DFT results

[optB88-vdW] N₈Ta₅W₃ in C2/m: density of states within about 0.4 eV of the Fermi level = 0.366 states/eV per atom
[PBEsol] B₄P₃Sb in Amm2, +1.5% strain applied along the [001] axis: calculated band gap = 0.21 eV
[HSE06] VNi6Bi in P4/mmm, -3% biaxial strain in the (001) plane: volume = 11.8 Å³/atom
[HSE06] FeHfInIr in F4̄3m, +2.4% biaxial strain parallel to (110), zero out-of-plane strain (remark: doubtful): calculated band gap = 0.65 eV
[HSE06] BaN2 in C2/c: density of states within about 0.2 eV of the Fermi level = 0.401 states/eV per atom
[LAK] AlCdPSe in R3m: calculated band gap = 2.42 eV
[PBEsol] AlMnV in I4mm: volume = 12.5 Å³/atom
[HSE06+BSE] CaMgO₂ in R3̄m: refractive index at 589 nm with excitons = 1.968
[MACE-MPA-0 (machine-learned potential)] Mo₂Ta₃W in P4/mmm: formation energy = -0.16 eV/atom
[LDA] RbTlIn2Cl4 in P2/m: bulk modulus = 27 GPa
[HSE06] K3Sc3Se2STe3 in Cm, -0.8% uniaxial strain along [100]: calculated smallest direct gap = 2.308 eV
[revTPSS] As₃Ga₄InN₂ in R3m (remark: doubtful: it includes the strain energy of another functional's geometry): formation energy = 0.03 eV/atom
[r2SCAN] MoTaW in Amm2: formation energy = -0.12 eV/atom
[B1WC] Al₂RuTi in F4̄3m, pressure: 4 GPa (remark: without LO-TO splitting): highest zone-center phonon frequency = 403 cm-1
[rigid-ion Morse (force field)] O₄SnTi in Pmma, 2/2 SL: volume = 12.3 Å³/atom
[MACE-MPA-0 (machine-learned potential)] GaGe₂NiSr in I4mm: shear modulus (Hill average) = 37.11 GPa, Young's modulus (Hill average) = 94.14 GPa, elastic constant C11 = 114.2 GPa, elastic constant C12 = 35.80 GPa, elastic constant C13 = 46.49 GPa, elastic constant C33 = 126.8 GPa
[PBEsol] Ni₂Si₂Zr in I4/mmm, pressure: 7.5 GPa: change in volume = -3.688 %
[MACE-MPA-0 (machine-learned potential)] K2TeO3 in Cc: lowest optical phonon at the zone centre (negative if imaginary) = 45.10 cm⁻¹
[PBEsol] CuScY in I4mm, using the YScAg cell parameters: resistivity times mean free path, ρλ (mean over directions) = 14.53 10⁻¹⁶ Ω m²
[r2SCAN+rVV10+SOC] ZnPb4Se2Te3 in I-4m2, on the lattice of ZnHg4Se2Te3: density of states within about 0.2 eV of the Fermi level = 0.157 states/eV per atom
[HSE06] AuO₃Ta in R3̄c, using the AgTaO₃ cell parameters: calculated band gap = 2.08 eV
[HSE06] ilmenite-type O₃SnTi in R3̄: calculated smallest direct gap = 2.797 eV
[PET-MAD-S 1.6+D3(BJ) (machine-learned potential)] HgZn5Te6 in P3m1: volume = 29.0 Å³/atom
[r2SCAN] C₂CsO₂ in C2/m, +2.4% strain along the [010] axis, no transverse cell relaxation: mean distance to the nearest neighbour = 1.623 Å, shortest distance from Cs to its first shell of neighbours = 3.103 Å, longest distance from Cs to its first shell of neighbours = 3.206 Å